According to HSE06+D3, trigonal Bi4 P2 Se3 (No. 164) (on the lattice of Bi4As2Se3) has a calculated E_gap of 0.83 eV. At the optPBE-vdW level, tetragonal Hf5 Ir4 Pd1 (No. 123) shows a near-Fermi-level density of states (DOS, window half-width ≈ 0.2 eV) of 0.829 states/eV per atom. According to DFT-PBEsol, Cu2GaAlS4 (Ama2) (remark: doubtful: it relaxed to a cell whose proportions differ from the given one's by over 8%) has a formation energy from the elements of -0.68 eV per atom. At the DFT-PBEsol level, orthorhombic Fe1 Mn1 Ni1 Pt1 (No. 47) (+0.75% biaxial strain in the (001) plane) shows a distance from platinum to the furthest atom in its first coordination sphere of 2.601 angstrom and an out-of-plane strain ε⊥ for the (001) orientation of -0.760 %. At the DFT (LDA) level, SrTlO6I (P312) shows a conduction-band effective mass of 0.42 m0. According to DFT-r2SCAN, orthorhombic Ge1 O4 Si1 (No. 43) (+3% uniaxial strain along [001]) has a directionally averaged hole effective mass (harmonic mean) of 2.205 m0, an E(ε) − E(0) of 3.012 meV atom⁻¹ and a uniaxial stress (tension positive) of 2.288 GPa. According to DFT-HSE06, tetragonal Al5 Co1 Pt4 (No. 123) (+4.5% shear strain between [001] and [100]) has a near-Fermi-level density of states (DOS, window half-width ≈ 0.2 eV) of 0.255 states/eV per atom, an electron spin polarization in an energy window around EF of 2.02 % and a highest spin magnetic moment among all atomic sites of 1.449 μB. According to DFT-PBEsol, orthorhombic Al1 Co3 Mn2 (No. 65) (+1% uniaxial strain along [001]) has a magnetic moment of 1.34 μ_B/atom. According to PET-MAD-S 1.6 (machine-learned potential), trigonal Ge6 S1 Se3 Te2 (No. 156) (+3% biaxial strain in the (0001) plane) has an E(ε) − E(0) of 9.832 meV atom⁻¹ and a mean in-plane stress σ∥ (positive = tensile) of 2.203 GPa. At the DFT-PBEsol level, monoclinic Al5 Ni3 (No. 12) (-3% biaxial strain in the (001) plane) shows a near-Fermi-level density of states (DOS, window half-width ≈ 0.2 eV) of 0.347 states/eV per atom, an E(ε) − E(0) of 11.75 meV atom⁻¹ and a mean in-plane stress σ∥ (positive = tensile) of -4.399 GPa. According to SG4, NdRh6Ge4 (P-6m2) has a cell volume per atom of 15.3 Å3/atom. According to BEEF-vdW, orthorhombic Mo1 Sn1 V2 (No. 40) (-1.5% biaxial strain in the (010) plane) (remark: doubtful: the average over energy may be far from the value at the Fermi level itself, and can even change the other way) has a near-Fermi-level density of states (DOS, window half-width ≈ 0.2 eV) of 0.656 states/eV per atom. According to DFT (LDA), hexagonal Cs1 Sb1 Sr1 (No. 194) has a C33 of 46.77 GPa, a C44 of 24.03 GPa, a νH of 0.211, a longitudinal wave speed cL in a polycrystal of 3.301 km s⁻¹, an aggregate shear-wave velocity VS of 1.998 km s⁻¹ and an elastic Debye temperature θD of 199.3 K. According to vdW-DF-C09, tetragonal Ba6 Hg1 Mg1 (No. 139) has a cell volume per atom of 41.5 Å3/atom. According to r²SCAN+rVV10, rhombohedral Al4 In1 N2 P3 (No. 160) (-1% biaxial strain in the (0001) plane) (remark: doubtful: the gap is so narrow that the bands may be crossed or inverted) has a calculated E_gap of 0.11 eV. According to MACE-MPA-0 (machine-learned potential), trigonal Al2 Co1 Cu3 Hf2 (No. 156) has a bulk modulus K of 141 GPa.